Simulation summary

InS<sub>2</sub>Y (space group No. 166) was studied in r2SCAN+rVV10, where its density equals 4.39 g/cm³, its energy above competing phases equals 65 meV/atom and its cohesive energy equals 4.91 eV/atom.
Within HSEsol, In<sub>2</sub>N<sub>3</sub>Ta<sub>4</sub> (space group No. 187) is found to have a density of 13.45 g/cm³ and an energy above competing phases of 160 meV/atom.
Within DFT-r2SCAN, Al<sub>2</sub>MgMn (space group No. 129) is found to have a density of 3.43 g/cm³, an energy above competing phases of 69 meV/atom, a cohesive energy of 3.16 eV/atom and a states at Fermi level of 0.37 per eV per atom.
MnNiSi (space group No. 216) was studied in DFT-r2SCAN, where its density equals 5.81 g/cm³, its energy above competing phases equals 200 meV/atom, its cohesive energy equals 4.50 eV/atom and its states at Fermi level equals 0.44 per eV per atom.
Within DFT-r2SCAN, O<sub>6</sub>RuSr<sub>2</sub>Ta (space group No. 14) is found to have a density of 7.29 g/cm³, an energy above competing phases of 13 meV/atom and a cohesive energy of 6.24 eV/atom.
Within DFT-r2SCAN, Hf4TaN4 (space group I4/m) is found to have a density of 14.04 g/cm³, an energy above competing phases of 74 meV/atom, a cohesive energy of 7.47 eV/atom and a states at Fermi level of 0.27 per eV per atom.
Within r2SCAN+rVV10, S<sub>6</sub>ScY<sub>3</sub> (space group No. 11) is found to have a density of 4.08 g/cm³, an energy above competing phases of 26 meV/atom and a cohesive energy of 5.93 eV/atom.
Within r2SCAN+rVV10, HgIn<sub>2</sub>P<sub>4</sub>Tl (space group No. 121) is found to have a density of 6.15 g/cm³, a cohesive energy of 2.83 eV/atom and a states at Fermi level of 0.369 per eV per atom.